DFT results

Task: estimate the HISS result for tetragonal Ca8As5Se (space group I-4, tetragonal).
Answer: N(E) within ~0.4 eV of EF 0.420 states/eV per atom

Q: What does DFT (PBEsol) give for tetragonal NiCu2Zn3 (space group P4/mmm, tetragonal)?
A: The N(E) within ~0.2 eV of EF is 0.352 states/eV per atom.

Q: What does DFT (PBEsol) give for triclinic Ba8ZnHg3O12 (space group P1, triclinic)?
A: The volume per atom is 18.4 Å3/atom.

Task: estimate the MS0 result for a neutral As vacancy (site 2 of 3) in Ga3Al4As7 (space group R3) (28-atom cell, from the pure elements) (remark: doubtful: it includes the strain energy of another functional's geometry).
Answer: E_f 4.24 eV